Zn_i in amorphous Ru50Zr50, starting positions at the largest voids, after relaxation, mean over sites | PBEsol on r²SCAN geometries (remark: the same calculation in r2SCAN missed its lab check; a learned potential made the glass; single hops understate the barrier to diffusion) | migration barrier of the lowest-energy single hop, relative to its starting site: 0.82 eV
an extra W atom in amorphous Cu50Zr50, relaxed from the largest voids, mean over sites | PBEsol on r²SCAN geometries (remark: the same calculation in r2SCAN missed its lab check; a learned potential made the glass; other atoms move most in some hops; single hops understate the barrier to diffusion) | migration barrier of the lowest-energy single hop, relative to its starting site: 0.93 eV
Au_i in amorphous Ru80P20, starting positions at the largest voids, after relaxation, mean over sites | RPBE on r²SCAN geometries (remark: the same calculation in r2SCAN missed its lab check; a learned potential made the glass; other atoms move most in some hops; single hops understate the barrier to diffusion) | migration barrier of the lowest-energy single hop, relative to its starting site: 1.50 eV
Li_i in amorphous Ru50Zr50, starting positions at the largest voids, after relaxation, mean over sites | PBEsol on r²SCAN geometries (remark: the same calculation in r2SCAN missed its lab check; a learned potential made the glass; single hops understate the barrier to diffusion) | migration barrier of the lowest-energy single hop, relative to its starting site: 0.88 eV
Au_i in amorphous Ru70Ta30, starting positions at the largest voids, after relaxation, mean over sites | RPBE on r²SCAN geometries (remark: the same calculation in r2SCAN missed its lab check; a learned potential made the glass; single hops understate the barrier to diffusion) | migration barrier of the lowest-energy single hop, relative to its starting site: 1.83 eV